Computed values

| compound | symmetry | functional | remark | ΔEf [eV/atom] |
|---|---|---|---|---|
| Ta4TiRu7 | P3m1, No. 156 | PBEsol | - | -0.14 |
| Ti2W2AlC3 | P63mc, No. 186 | optB86b-vdW | - | -0.55 |
| V3Au2 | I4/mmm, No. 139 | r2SCAN+SOC | - | -0.12 |
| Ag16SiGe | C2/m, No. 12 | AM05 | doubtful: it includes the strain energy of another functional's geometry | 0.04 |